Computed values

## InScF6 (space group R-3, no. 148)
r²SCAN results
hole mass in the lightest direction: 6.63 mₑ
hole mass in the heaviest direction: 9.83 mₑ
density-of-states mass of the holes: 15.48 mₑ
holes' distance to the next band at their edge: 0.00 eV
holes' least distance to the next band, among the states near their edge: 0.00 eV
distance from the holes' edge to the other spin's: 0.00 eV